First-principles data

- bare W(110) versus amorphous Si3N4 with surface densities of 4.3 nm⁻² NH2 and 4.3 nm⁻² NH, initial uptake of HfCl4 after the inhibitor acetic acid (100 Pa; a layer with a one-molecule gap in each cell wherever it stays), precursor supplied at 10 Pa: transition-state theory on r2SCAN+rVV10 (no better than guessing on published processes) (remark: this method missed its lab check on sticking probabilities; first steps on ideal surfaces, not a film's selectivity; one patch of a glass that a learned potential made; the limits are for a further step that takes 1 s or no time; the slab has a lower form; this approach missed its lab check on selectivity; uptake on Si3N4 may be too high; uptake on W(110) may be too low) log10 uptake-rate ratio, W(110) over Si3N4, at 150 °C (lower bound) -23.2, log10 uptake-rate ratio, W(110) over Si3N4, at 250 °C (lower bound) -22.2, log10 uptake-rate ratio, W(110) over Si3N4, at 350 °C (lower bound) -21.3, upper end of the range of log10(rate on W(110) / rate on Si3N4) for uptake at 150 °C -13.7, upper end of the range of log10(rate on W(110) / rate on Si3N4) for uptake at 250 °C -12.1, upper end of the range of log10(rate on W(110) / rate on Si3N4) for uptake at 350 °C -10.8
- hydrogen-terminated (100) surface of Si0.5Ge0.5 in the 2×1 reconstruction, each dimer atom singly capped, following adsorption of 19.6 oxygen atoms per square nanometer, removal of one surface atom as GeO(g), surface unit cell of 1.23 nm²: r2SCAN+rVV10 (remark: not checked against measurements; a rebuilt layer, which a real surface needn't reach; an upper bound; one random arrangement of the alloy) E_rem, lowest value among the sites found, any ligands sourced from the surface 2.66 eV
- gaseous RuCpCl(CO), name: carbonylchloro(cyclopentadienyl)ruthenium: binary-encounter-Bethe (BEB) theory on Hartree-Fock orbitals with an ωB97M-V threshold (remark: not checked against measurements; Hartree-Fock's electronic state may differ from DFT's) total electron impact ionisation cross-section at 10 eV 0.321 Å², total electron impact ionisation cross-section at 12 eV 1.21 Å², total electron impact ionisation cross-section at 15 eV 3.31 Å², total electron impact ionisation cross-section at 20 eV 7.30 Å², total electron impact ionisation cross-section at 30 eV 13.6 Å², total electron impact ionisation cross-section at 50 eV 19.2 Å²
- amorphous SiO2 with 4.1 OH/nm², reaction O-H* + MoCl5 → O-MoCl4* + HCl at a full inhibitor layer of butyltrihydroxysilane (bound by Si(nBu)(OH)3 + H* → SiC4H11O2* + H2O; 2.8 per nm²), 1.45 nm² surface unit cell: r2SCAN+rVV10 (remark: one patch of a glass that a learned potential made; the slab has a lower form) length of the reacting H–Cl bond in the transition-state structure 1.44 Å, length of the reacting Mo–O bond in the transition-state structure 2.03 Å, length of the reacting O–H bond in the transition-state structure 1.38 Å, length of the reacting Mo–Cl bond in the transition-state structure 2.62 Å
- amorphous Al2O3 with 7.2 OH/nm², reaction O-H* + HfCp(OMe)3 → O-Hf(C5H5)(OMe)2* + MeOH (HfCp(OMe)3 = (cyclopentadienyl)trimethoxohafnium), 1.11 nm² surface unit cell: r2SCAN+rVV10 (remark: this method missed its lab check on barriers; a lower path may exist; one patch of a glass that a learned potential made; the slab has a lower form) activation energy E_a referenced to the adsorbed state 0.25 eV, E_TS − E(separated reactants) -1.78 eV
- dehydrogenation of CH3CH2OH* to CH3CH2O* by adsorbed N,N'-dimethylacetamidinate to form the adsorbed amidine on Ni(111), HMe-amd: N,N'-dimethylacetamidine, Me-amd: N,N'-dimethylacetamidinate: rev-vdW-DF2 (remark: not checked against measurements) energy of reaction with all species adsorbed separately -0.35 eV
- gaseous GaMe(nBu), name: butyl(methyl)gallium: ωB97M-V//ωB97X-D3(BJ) Ga 4p character of the excess-electron orbital in the relaxed anion 36 %, Ga 4s character of the excess-electron orbital in the relaxed anion 28 %, C 2p character of the excess-electron orbital in the relaxed anion 18 %, H 1s character of the excess-electron orbital in the relaxed anion 6 %, C 2s character of the excess-electron orbital in the relaxed anion 4 %, weight of the relaxed anion's excess-electron orbital outside the span of the occupied free-atom shells 7 %
- ligand redistribution CuCl(g) + AlI3(g) → CuI(g) + AlClI2(g): ωB97M-V//ωB97X-D3(BJ) (remark: not checked against measurements) enthalpy of reaction at 298 K -53.0 kJ/mol, Δ_rG(100 °C, 1 bar) -57.5 kJ/mol, Δ_rG(200 °C, 1 bar) -58.9 kJ/mol, Δ_rG(300 °C, 1 bar) -60.4 kJ/mol, Δ_rG(400 °C, 1 bar) -62.0 kJ/mol
- (110)-twinned MnP-type NiSi with Si replaced by Ag at the twin boundary, solute coverage of 1.47 nm⁻²: r2SCAN + Landauer transport (remark: this method missed its lab check on pure metals' clean boundaries; may not be converged) added area-specific resistance vs. the undoped boundary 0.17 fΩ m², specific resistance 1.34 fΩ m², average probability of electron reflection 44.8 %, G/A (Landauer) 0.3343 ×10¹⁵ S/m²
- adsorbate-free W (110) facet, surface W atom (bonded to 10 W, and to N of the adsorbate; 0.1 Å above the adsorbate-free surface's top heavy atom; one of 2 alike) beside reacted Sn(NMe2)4 (split into C4H12N2Sn (on W) and 2 × C2H6N (on W)), surface concentration Γ = 0.88 nm⁻²: r2SCAN ΔSCF on r2SCAN+rVV10 geometries (remark: its lab check passed, but had no case like this; other products may be lower) Fermi-referenced W 4f7/2 XPS binding energy calibrated to a single measured peak 31.20 eV, W 4f7/2 relative binding energy (substrate line set to zero) -0.19 eV, W 4f7/2 initial-state shift vs. the substrate line -0.07 eV, final-state contribution to the W 4f7/2 core-level shift relative to the substrate peak -0.12 eV
- Ti(OiPr)4 adsorbed on fluorinated β-Ga2O3(010), with 2.9 terminal F and 8.7 bridging F per nm², molecular adsorption, coverage 0.49 nm⁻²: rev-vdW-DF2//r2SCAN+rVV10 (remark: not checked against measurements; the surface is metastable, as it has a lower form) energy of adsorption, negative when adsorption is favorable -2.78 eV
- gaseous WO(OH)2, name: dihydroxooxotungsten: ωB97X-D3(BJ) zero-point energy correction 0.792 eV, harmonic frequency of the softest vibrational mode 137 cm-1, harmonic wavenumber of the highest-frequency mode 3935 cm-1
- V_O defect in the interface region of a-SiO2 on a-InGaZnO4, interface model 2, 5.4 Å into the amorphous SiO2 from interface 1, total charge 0, reaction: Si-Si + HCl → Si-Cl + H-Si: r²SCAN (remark: one path at one site in one model; may include a change elsewhere in the stack; not checked against measurements) forward barrier height 1.66 eV, reverse barrier 1.39 eV, total-energy change from initial to final state 0.27 eV
- isolated Sr⁰–Hf⁰ atom pair, lowest state found, E(AB) − E(A) − E(B): scalar-relativistic Hartree-Fock (remark: not checked against measurements; lacks spin-orbit coupling, which matters here) interaction energy at a separation of 1.1 Å 151.8 eV, interaction energy at a separation of 1.2 Å 101.5 eV, interaction energy at a separation of 1.3 Å 68.94 eV, interaction energy at a separation of 1.4 Å 47.64 eV, interaction energy at a separation of 1.5 Å 33.36 eV, interaction energy at a separation of 1.6 Å 23.63 eV
- near-interface O vacancy with 2 incorporated H atoms in an amorphous Al2O3/bixbyite In2O3(001) stack, 7.3 Å past interface 1 into the bixbyite In2O3: TASK (remark: one site in one model; shallow levels aren't counted; the passivant doesn't stay bonded at the defect) thermodynamically stable charge state q at E_F = E_v of bixbyite In2O3 4 e, most stable charge state for E_F at the bixbyite In2O3 CBM 2 e
- [Fe(NH3)4(H2O)2]³⁺(aq) + NH3(aq) ⇌ [Fe(NH3)5(H2O)]³⁺(aq) + H2O: PBE0-D3(BJ)/SMD//B3LYP-D4 with no outer waters (remark: the same calculation in ωB97M-V/SMD missed its lab check; the method's mean absolute error on like measurements is 8.8 log units) log10 of the association constant at 25 °C 0.5
- removal of one bromine atom from an isolated SbHBr molecule to leave SbH: r2SCAN-D4//ωB97X-D3(BJ) (remark: not checked against measurements) BDE at 0 K 2.70 eV
- Ru in P63/mmc, Al-C pair (Al on Ru's site and interstitial C), 96-site supercell, 4.51 Å apart, sharing 1 host neighbour, C beside 6 Ru: r²SCAN minimum C-Ru distance 1.97 Å
- acid dissociation [Ce(SO4)2(H2O)6]⁻ ⇌ [Ce(SO4)2(OH)(H2O)5]²⁻ + H⁺ in aqueous solution, ligand, in any protonation state: sulfate: ωB97M-V/SMD//B3LYP-D4 with no outer waters and a literature proton hydration energy (remark: this method missed its lab check; the method's mean absolute error on like measurements is 4.1 log units) −log K_a at 25 °C 13.6, standard Gibbs free energy of reaction at 25 °C 77.7 kJ/mol
- SiO2-covered Si(110), interstitial H (charge -1; 0.1 Å into the Si from the interface; nearest its centre are H at 0.0 Å, Si at 1.5 Å and O at 2.3 Å) in a stack: PBEsol on HSE06 geometries (remark: atoms' shifts narrowly missed their lab check; one small model of the interface) initial-state contribution to the defect-induced Si 2p binding-energy shift ΔE_B of an individual atom 3.1 Å from the defect center (algebraically higher of 2 distinct shifts at that distance) -0.28 eV, initial-state O 1s binding energy shift due to the defect, for a single atom 3.2 Å from the defect centre -0.24 eV, initial-state O 1s binding energy shift due to the defect, for a single atom 3.4 Å from the defect centre -0.35 eV, initial-state Si 2p binding energy shift due to the defect, for a single atom 3.4 Å from the defect centre -0.71 eV, initial-state O 1s binding energy shift due to the defect, for a single atom 3.5 Å from the defect centre -0.34 eV, initial-state Si 2p binding energy shift due to the defect, for a single atom 3.5 Å from the defect centre -0.37 eV
- gaseous Ir(MeCp)(C2H4)2⁻, doublet, anion of: bis(ethylene)(methylcyclopentadienyl)iridium: ωB97X-D3(BJ) (remark: the ion is at best metastable) Hirshfeld charge on Ir 0.16 e, net Hirshfeld charge on the C₅H₄Me ligand -0.47 e, Hirshfeld charge on each ethylene ligand -0.35 e, spin population (Hirshfeld) of the iridium atom 0.51, spin population on the MeCp fragment from Hirshfeld analysis 0.29, Hirshfeld spin population on each ethylene ligand 0.10
- layered hexagonal AlN co-doped with 4.17 cat% Be and 4.17 cat% Hf, held flat, fully relaxed, single Al44Be2Hf2N48 SQS: r2SCAN+rVV10 mean Bader charge on Al atoms 2.53 e, mean Bader charge on Be atoms 1.75 e, mean Bader charge on Hf atoms 2.35 e, mean Bader charge on N atoms -2.49 e
- CH3NH2/Co(0001): rev-vdW-DF2 (remark: this method missed its lab check on binding energies) ΔG_ads (harmonic approximation, 200 °C, 10 Pa) 0.18 eV, ΔG_ads (harmonic approximation, 300 °C, 10 Pa) 0.43 eV, ΔG_ads (harmonic approximation, 400 °C, 10 Pa) 0.67 eV
- amorphous In-Ga-Zn oxide (In:Ga:Zn = 2:1:1), O atom (bonded to 2 In and 1 Ga; to 2 In, 1 Ga and 1 Zn without the defect; 2.41 Å from the defect) at an O vacancy (charge +2; the missing O was bonded to 1 In, 2 Ga and 1 Zn; nearest metals Ga at 2.1 Å, Ga at 2.2 Å, In at 2.7 Å, Ga at 3.0 Å and Zn at 3.1 Å): HSE06 on r2SCAN geometries (remark: such values missed their lab check; a learned potential made the glass; includes a lasting rearrangement of the glass) C_Q(¹⁷O) 5.50 MHz
- a-InGaZnO (In:Ga:Zn = 3:1:2), O atom (of a hydroxyl; neighbours Zn at 1.97 Å (which has 5 O), In at 2.31 Å (5 O), In at 2.34 Å (5 O); H at 0.998 Å; 1.0 Å from the defect) at interstitial H (charge +1; as a hydroxyl; nearest metals Zn at 2.3 Å, Zn at 2.3 Å, In at 2.6 Å, In at 2.9 Å and In at 3.0 Å): r2SCAN with half a core hole (remark: such values missed their lab check; a learned potential made the glass) O K-edge NEXAFS onset shift referenced to the same atom without the defect 1.71 eV, E_centroid(with defect) − E_centroid(without defect) for the same atom's O K-edge absorption 1.52 eV
- amorphous Si3N4 with 4.3 NH2 and 4.3 NH per nm², TiI4 adsorbed, 1.16 nm² cell, gas at 10 Pa: transition-state theory on optB88-vdW//r2SCAN+rVV10 (remark: not checked against measurements; one patch of a glass that a learned potential made; the slab has a lower form) common logarithm of the fraction of sites occupied by the intact molecule at equilibrium at 250 °C, disregarding reactions -2.2
- a-InGaZnO (In:Ga:Zn = 1:1:4), Zn atom (bonded to 5 O at 1.98 to 2.25 Å), defect-free quenched configuration #4: HSE06 on r2SCAN geometries (remark: such values missed their lab check; a learned potential made the glass) ⁶⁷Zn quadrupole coupling constant (C_Q) 29.9 MHz
- H-elimination step cyclo[CH(CH3)CH2CH2CH2CH2]* → cyclo[C(CH3)CH2CH2CH2CH2]* + H* on an Rh(211) slab: harmonic transition-state theory on optB88-vdW//rev-vdW-DF2 (remark: the same calculation in rev-vdW-DF2 missed its lab check on barriers) 200 °C forward rate constant, log10(k/s⁻¹) 8.2, 300 °C forward rate constant, log10(k/s⁻¹) 8.9, 400 °C forward rate constant, log10(k/s⁻¹) 9.4, lg(k_rev/s⁻¹) at 300 °C, site-normalised, unit coverages 6.7, log10 of the reaction probability per incident gas molecule at 300 °C -0.1
- anatase TiO2 in I41/amd, vacancy of Ti next to interstitial H, charge -3: r²SCAN (remark: such values missed their lab check) O 1s binding-energy shift from the defect-free crystal in the initial-state approximation (average of 2 atoms 3.5 Å from the defect center) -0.20 eV, initial-state O 1s core-level shift ΔE_B with respect to the perfect crystal for the atom at 3.6 Å from the defect centre -0.14 eV
- O on S's site in free-standing monolayer 2H-MoS2: rev-vdW-DF2 (remark: a lower bound, as the guest's own compounds aren't counted; not checked against measurements) neutral defect formation energy (Mo-rich, O from O2 gas) -2.70 eV, neutral defect formation energy (S-rich, O from O2 gas) -1.36 eV
- O2 adsorbed on Ir(111) precovered with 1.9 acac per nm², 1.61 nm² cell, acac: acetylacetonate: RPBE//rev-vdW-DF2 (remark: the same calculation in rev-vdW-DF2 missed its lab check on clean surfaces; an adsorbed state may be short-lived) E_ad (negative = bound) -0.90 eV
- bare (111) face of copper, tetrakis(ethylmethylamido)hafnium adsorbed on a full inhibitor layer of butylphosphonic acid (bound by BuPO3H2 → PC4H10O3* + ½ H2; 5.4 per nm²), less one molecule per cell,, 1.48 nm² surface unit cell: rev-vdW-DF2//r2SCAN+rVV10 (remark: not checked against measurements; the reference layer relaxed to a lower form) molecular adsorption energy, E(surface + molecule) − E(surface) − E(molecule) -0.54 eV